- TaSi2 (0001)/V2AlC (0001) interface: r2SCAN+rVV10 work of separation 6.03 J/m², shortest distance across 2.55 Å, contact potential -0.56 eV
- Cu3Al (021)/TbAs (100) interface: r2SCAN+rVV10 work of separation 1.87 J/m², shortest distance across 2.37 Å, contact potential 0.74 eV
- Ti (0001) bonded to YOF (0001): r2SCAN+rVV10 (remark: this method failed a lab check: a work of adhesion's change between two substrates) work of separation 1.03 J/m², work of adhesion (at most twice the metal's surface energy) 1.03 J/m², contact angle 125 degrees
- TeO3 (10-11)/Ba2PCl (10-14) interface: r2SCAN+rVV10 work of separation 5.53 J/m², shortest distance across 1.57 Å, interface dipole 4.10 eV
- Ga (010) bonded to NbC (110): r2SCAN+rVV10 work of separation 2.95 J/m², contact angle 0 degrees, spacing 1.93 Å
- RbTbSe2 (10-14)/InNbO4 (110) interface: r2SCAN+rVV10 work of separation 0.68 J/m², shortest distance across 2.23 Å, interface dipole -0.15 eV
- Fm-3m TaC(100) on Aea2 Si2CN4(100): r2SCAN+rVV10 (remark: this method failed a lab check: work of separation) work of separation 1.35 J/m²
- TiAl (110)/cubic ZnS (110) interface: r2SCAN+rVV10 (remark: this method failed a lab check: work of separation) work of separation 1.39 J/m²
- Fm-3m Al(110) on Pm-3m LaPb3(110): r2SCAN+rVV10 work of separation 1.53 J/m², shortest distance across 2.81 Å, contact potential 0.97 eV
- Cu3Au (111) bonded to CaTiO3 (100): r2SCAN+rVV10 (remark: this method failed a lab check: a work of adhesion's change between two substrates) work of separation 0.87 J/m², work of adhesion (at most twice the metal's surface energy) 0.87 J/m², contact angle 118 degrees
- Ta2Se (001)/PbS (100) interface: r2SCAN+rVV10 (remark: this method failed a lab check: work of separation) work of separation 0.43 J/m²
- MgGeN2 (010)/AlP (110) interface: r2SCAN+rVV10 work of separation 1.67 J/m², shortest distance across 1.75 Å, interface dipole -0.72 eV
- TiAl (101) bonded to Ti-terminated Ti5Si3 (10−11): r2SCAN+rVV10 work of separation 3.35 J/m², work of adhesion (at most twice the metal's surface energy) 3.35 J/m², contact angle 51 degrees, spacing 1.91 Å
- BeO (11-20)/SiC (110) (F-43m) interface: r2SCAN+rVV10 work of separation 1.39 J/m², shortest distance across 1.70 Å, interface dipole -1.41 eV
- InP (111)B/AlSb (111)A interface, lattice match 4: r2SCAN+rVV10 work of separation 2.00 J/m², shortest distance across 2.37 Å, interface dipole 0.14 eV
- ThTe (100)/BaZrO3 (100) interface: r2SCAN+rVV10 (remark: this method failed a lab check: work of separation) work of separation 1.76 J/m²